DFT results

SiSn (P-3m1); DFT-PBEsol; N(E) within ~0.2 eV of E$_{F}$ 0.275 states/eV per atom; avg. Fermi velocity v$_{F}$ 4.806 10⁵ m/s
TiMoRu3Co3 (P4mm), at 2 GPa; DFT-PBEsol; N(E) within ~0.2 eV of E$_{F}$ 1.127 states/eV per atom
LiO (P42/mmc); DFT-PBE; N(E) within ~0.2 eV of E$_{F}$ 0.432 states/eV per atom
hexagonal Ba₂Sn₂Se₃Te₃ (P6̄m2); DFT-PBE; N(E) within ~0.2 eV of E$_{F}$ 0.391 states/eV per atom
tetragonal Ca$_{2}$NbSnO$_{6}$ (I4/m); WC; N(E) within ~0.2 eV of E$_{F}$ 0.192 states/eV per atom
tetragonal Co$_{2}$HfSi$_{2}$ (I4/mmm), under 12 GPa; DFT-PBEsol; N(E) within ~0.2 eV of E$_{F}$ 0.450 states/eV per atom
orthorhombic MnPdPt$_{2}$Ni$_{4}$ (Pmm2); DFT-PBE; N(E) within ~0.2 eV of E$_{F}$ 1.331 states/eV per atom; spin polarization near E$_{F}$ -38.22 %; highest spin moment of any atom 3.474 μB
tetragonal CuSn$_{3}$O$_{4}$ (P4mm), under 1.5 GPa; DFT (LDA); N(E) within ~0.2 eV of E$_{F}$ 0.213 states/eV per atom
trigonal RuCo (P3m1), +1.6% strain applied along the [0001] axis; WC; N(E) within ~0.2 eV of E$_{F}$ 1.035 states/eV per atom; spin polarization near E$_{F}$ -10.73 %; highest spin moment of any atom 1.439 μB
trigonal CrMoN$_{2}$ (P-3m1); DFT (LDA); N(E) within ~0.2 eV of E$_{F}$ 0.649 states/eV per atom; avg. Fermi velocity v$_{F}$ 4.512 10⁵ m/s
HfPb (Pm-3m); r2SCAN+rVV10; N(E) within ~0.2 eV of E$_{F}$ 1.081 states/eV per atom
PdPb4 (Ccce), +0.5% uniaxial strain along [010]; DFT-PBE (remark: doubtful); N(E) within ~0.2 eV of E$_{F}$ 0.479 states/eV per atom